formula; space group; system; method; remark; result
InGaAsSb; P2221; (110) surface, 8.6 Å film; r2SCAN+rVV10+SOC; -; E_vac − E_CBM 3.8 eV
Y-Pt-In compound Y₃PtIn₅; P31m; mercury replacing indium (Hg_In) (9-fold site), 1 out of 15; PBEsol; -; mean density of states in a window of roughly ±0.4 eV centred on E_F 0.349 states/eV per atom
RhPoAt; C2/m; two-dimensional structure, 3-layer stack; r2SCAN+D3(BJ); -; calculated energy gap 0.3 eV
Hf-Zn-In compound Hf₂Zn₃In; Fmmm; neutral hafnium vacancy (V_Hf) (next to 2 Hf, 2 In and 10 Zn), 36 atoms per supercell, pure elements as reference; N12; doubtful: it includes the strain energy of another functional's geometry; E_form 2.6 eV
lanthanum nickel zinc oxide La₂NiZnO₆; C2/m; neutral oxygen vacancy (V_O) (5-fold site), 40-atom supercell; PBEsol; doubtful; "net spin magnetic moment per cell 0.216 μ_B; largest on-site spin moment 0.192 μ_B"
Ti-Pd-Ni-Al compound TiPdNiAl; F4̄3m; (110) facet, t_film = 8.5 Å; r²SCAN; -; calculated energy gap 0.0 eV
cesium iodide CsI₄; P2₁/c; (001) facet, t_film = 10.2 Å; HSE06; -; E_vac − E_VBM 6.2 eV
cesium thallium bromide Cs₂Tl₃Br₅; C2/m; lead replacing thallium (Pb_Tl) (6-fold site), 1 out of 9; HSE06; -; "calculated max. energy gap near E_F 3.287 eV; calculated gap between the highest occupied and lowest unoccupied levels 0.000 eV"